LDA gives TiNbSnS6 (P-31c) (on the lattice of HfNbSnS6) (remark: doubtful: the average over energy may be far from the value at the Fermi level itself, and can even change the other way) an average DOS within approximately ±0.4 eV of the Fermi level of 0.282 states/eV per atom.
HSE06 predicts that tetragonal Bi1 Ca4 N2 Sb1 Zn2 (I4/mmm, No. 139) has an average DOS within approximately ±0.4 eV of the Fermi level of 0.083 states/eV per atom.
mBEEF predicts that chalcopyrite CdGeAs2 (I-42d) has an enthalpy of formation of -0.15 eV/atom. Experiment gives it a formation enthalpy of -64.8 kJ/mol.
PBEsol gives cubic Te (tellurium) (Pm-3m, No. 221) (at 3 gigapascals) a cell parameter a of 3.102 Å, a crystal density of 7.096 g/cm³, a mean nearest-neighbour (NN) spacing of 3.102 Å, a shortest Te nearest-neighbour distance of 3.102 Å, a maximum first-shell bond length around tellurium of 3.102 Å and a relative change in volume ΔV/V_0 of -4.466 %. Measurements on Te (hexagonal (trigonal symmetry), P3121) at ambient pressure find a density of 6.24 g/cm³ (298 K).
HSEsol gives tetragonal Nb2 Pt1 V1 (P42/mmc, No. 131) (↑↓↑↓ spin stacking of (100) planes) a net magnetization of 0.00 Bohr magnetons per atom.
MS1 predicts that cubic Mg6 O8 Ti1 (Fm-3m, No. 225) (+2% axial strain in the [001] direction) (remark: doubtful) has an electron band mass of 3.11 mₑ.
PBEsol predicts that trigonal C6 N6 Na2 Pt1 (P-31m, No. 162) ((0001) biaxial strain, ε = +1.5%) has an electron band mass of 2.79 mₑ.
LAK gives H4FeNBr3 (P63) a largest atomic spin magnetic moment of 3.584 μ_B.